Task: estimate the r²SCAN with HSE06 band edges result for a tin interstitial in tetragonal MgSnN2 [I-42d] (remark: further charges may be stable).
Answer: E(+1/0) - E_VBM 2.15 eV and E_CBM - E(+1/0) 0.03 eV

Task: estimate the r²SCAN with HSE06 band edges result for a titanium interstitial in monoclinic Ba2TiO4.
Answer: E(+4/+3) - E_VBM 2.41 eV, E_CBM - E(+4/+3) 3.32 eV, E(+3/+2) - E_VBM 3.55 eV, E_CBM - E(+3/+2) 2.18 eV, E(+2/+1) - E_VBM 4.24 eV and E_CBM - E(+2/+1) 1.50 eV

Q: What does HSE06 give for a vacancy on the boron sublattice in orthorhombic Li4Ca(BO3)2 [Pnnm] (remark: further charges may be stable)?
A: The E(+2/+1) - E_VBM is 0.35 eV, the E_CBM - E(+2/+1) is 6.33 eV, the E(+1/0) - E_VBM is 2.56 eV, the E_CBM - E(+1/0) is 4.12 eV, the E(0/-1) - E_VBM is 2.73 eV and the E_CBM - E(0/-1) is 3.96 eV.

Q: What does r²SCAN with HSE06 band edges give for an oxygen interstitial in orthorhombic CaGa2O4 [Pna21]?
A: The E(-1/-2) - E_VBM is 2.83 eV and the E_CBM - E(-1/-2) is 2.04 eV.

Q: What does HSE06 give for interstitial O in Hf3ZrO8 [P-1]?
A: The E(+2/+1) - E_VBM is 0.82 eV, the E_CBM - E(+2/+1) is 4.69 eV, the E(+1/0) - E_VBM is 0.85 eV, the E_CBM - E(+1/0) is 4.66 eV, the E(0/-2) - E_VBM is 2.43 eV and the E_CBM - E(0/-2) is 3.08 eV.

Q: What does HSE06 give for cobalt on the hafnium site in hexagonal K2HfH6 [P-62m] (remark: further charges may be stable)?
A: The E(+3/+2) - E_VBM is 0.52 eV, the E_CBM - E(+3/+2) is 4.36 eV, the E(+2/+1) - E_VBM is 1.09 eV, the E_CBM - E(+2/+1) is 3.79 eV, the E(+1/0) - E_VBM is 2.79 eV and the E_CBM - E(+1/0) is 2.10 eV.

Q: What does HSE06 give for a potassium interstitial in monoclinic KPO3 [P21/c] (remark: further charges may be stable)?
A: The E(+1/0) - E_VBM is 6.17 eV and the E_CBM - E(+1/0) is 0.87 eV.

Q: What does HSE06 give for a vacancy on the oxygen sublattice in monoclinic Ba2ZnO3 [C2/c] (4e site (0, 0.0, 0.25)) (remark: further charges may be stable)?
A: The E(+2/+1) - E_VBM is 2.18 eV, the E_CBM - E(+2/+1) is 2.23 eV, the E(+1/0) - E_VBM is 2.35 eV and the E_CBM - E(+1/0) is 2.06 eV.

Q: What does DD-RSH-CAM give for N on Te's site in BaYAgTe3 [Cmcm] (site 4c at 0 0.08 0.25)?
A: The E(0/-1) - E_VBM is 0.02 eV and the E_CBM - E(0/-1) is 1.50 eV.

Task: estimate the r²SCAN with HSE06 band edges result for fluorine on the selenium site in orthorhombic PtSnSe [Pca21] (remark: further charges may be stable).
Answer: E(+1/0) - E_VBM 0.64 eV and E_CBM - E(+1/0) 0.00 eV

Q: What does HSE06 give for gallium on the lutetium site in triclinic Lu5GaS9 [P-1] (lattice site 2i, frac. coords [0.04, 0.19, 0.46]) (remark: further charges may be stable)?
A: The E(+2/0) - E_VBM is 0.90 eV, the E_CBM - E(+2/0) is 1.85 eV, the E(0/-1) - E_VBM is 2.67 eV and the E_CBM - E(0/-1) is 0.09 eV.

Task: estimate the HSE06 result for Bi on Si's site next to a vacancy of Si in diamond cubic Si [Fd-3m] (remark: at or just beyond a band edge in HSE06).
Answer: E(+2/+1) - E_VBM -0.01 eV, E_CBM - E(+2/+1) 1.16 eV, E(-1/-2) - E_VBM 1.14 eV and E_CBM - E(-1/-2) 0.01 eV

Q: What does HSE06 give for a vacancy on the aluminum sublattice in chalcopyrite Ga0.5Al0.5P?
A: The E(+3/+1) - E_VBM is 0.68 eV, the E_CBM - E(+3/+1) is 1.61 eV, the E(+1/-2) - E_VBM is 1.24 eV, the E_CBM - E(+1/-2) is 1.04 eV, the E(-2/-3) - E_VBM is 1.60 eV and the E_CBM - E(-2/-3) is 0.68 eV.

Q: What does r²SCAN with HSE06 band edges give for interstitial H in ErBi2O4Cl [P4/mmm] (remark: 4f levels left out)?
A: The E(+1/0) - E_VBM is 2.44 eV and the E_CBM - E(+1/0) is 0.01 eV.

Task: estimate the r²SCAN with HSE06 band edges result for a vacancy on the fluorine sublattice in rhombohedral KAsF6 [R-3m].
Answer: E(+1/0) - E_VBM 4.18 eV, E_CBM - E(+1/0) 3.78 eV, E(0/-1) - E_VBM 5.52 eV and E_CBM - E(0/-1) 2.44 eV

Task: estimate the r²SCAN+rVV10 with HSE06 band edges result for vanadium on the tungsten site in rhombohedral Bi6WO12 [R-3].
Answer: E(-1/-2) - E_VBM 2.11 eV and E_CBM - E(-1/-2) 1.21 eV